Compound; Symmetry; System; Theory; Remark; Result
Ga2O3 in the amorphous state; -; "Ga atom (bonded to 5 O; 2.54 Å from the defect) at interstitial H (charge -1; as a hydroxyl; nearest metals Ga at 2.4 Å, Ga at 2.4 Å, Ga at 2.5 Å, Ga at 2.8 Å and Ga at 3.2 Å)"; HSE06 on r2SCAN geometries; "such values missed their lab check; a learned potential made the glass; metals trap two of the electrons, and in HSE06 such forms are almost never as stable as charge +1; includes a lasting rearrangement of the glass"; nuclear quadrupole coupling constant C_Q of ⁷¹Ga 14.6 MHz
Hf(NEtMe)4 adsorbed on α-quartz SiO2(0001) with 9.7 geminal silanols per nm²; -; coverage 0.70 per nm², reacted: HfC12H33N4 (with H from the surface, on O), 1 C-H bond opened and 1 N-H bond formed; rev-vdW-DF2//r2SCAN+rVV10; "the same calculation in r2SCAN+rVV10 missed its lab check; other products may be lower"; reactive adsorption energy relative to the gas-phase molecule (negative = exothermic) -1.72 eV
amorphous indium gallium zinc oxide with an atomic ratio of In:Ga:Zn = 2:1:1; -; "O atom (bonded to 4 In; 2.63 Å from the defect) at an O vacancy (charge 0; the missing O was bonded to 3 In; nearest metals In at 1.7 Å, In at 1.9 Å, In at 2.3 Å, In at 3.1 Å and Ga at 3.3 Å)"; LAK on r2SCAN geometries; "such values missed their lab check; a learned potential made the glass"; ¹⁷O quadrupole coupling constant (C_Q) 2.93 MHz
clean (110) surface of RuAl; -; "surface Ru atom (bonded to 6 Al and 4 Ru, and to Cl of the adsorbate; 0.1 Å above the adsorbate-free surface's top heavy atom; one of 2 alike) beside intact adsorbed SiHCl3, surface coverage 1.00 nm⁻²"; r2SCAN on r2SCAN+rVV10 geometries; at best metastable, as a reacted form is lower; "ground-state partial charge on Ru from Bader analysis -1.65 e; final-state Bader charge of Ru, including the core-hole charge -1.48 e"
Cu; Fm-3m; free-standing 0.63 nm diameter [110] nanowire, 7 atoms per repeat; DFT-r2SCAN; not checked against measurements; "excess energy with respect to bulk at 0 K 0.846 eV atom⁻¹; energy relative to bulk, normalised to the nominal surface area (T = 0 K) 1.88 J m⁻²"
Mo(110) (clean surface); -; "reaction Mo(CO)6 → Mo(CO)5* + CO* at a full inhibitor layer of methanethiol (bound by MeSH → CH3S* + ½ H2; 7.8 per nm²), 1.54 nm² surface unit cell, gas-phase pressure of 10 Pa"; transition-state theory on optB88-vdW//r2SCAN+rVV10; "not checked against measurements; a by-product's leaving isn't counted; from a constrained structure, not a true saddle; the product can fall back, so it assumes a further step that takes 1 s; with estimated vibrations"; "log10 of the net turnover frequency in s⁻¹ at 150 °C, neglecting competing reactions -18.6; log10 of the net turnover frequency in s⁻¹ at 250 °C, neglecting competing reactions -17.9; log10 of the net turnover frequency in s⁻¹ at 350 °C, neglecting competing reactions -17.5"
vacant O site in amorphous In–Ga–Zn oxide (In:Ga:Zn = 1:3:2); -; -; DFT-HSE06; "a learned potential made the glass; probably too shallow; leaves out levels buried in the valence band"; standard deviation over sites of the occupied Kohn-Sham defect level, charge 0 0.27 eV
Ru(10-15) with adsorbed CC(C)CHCHCC; -; -; r2SCAN+rVV10//rev-vdW-DF2; the same calculation in rev-vdW-DF2 missed its lab check; E_form using CH4 gas and H2 gas as references 7.74 eV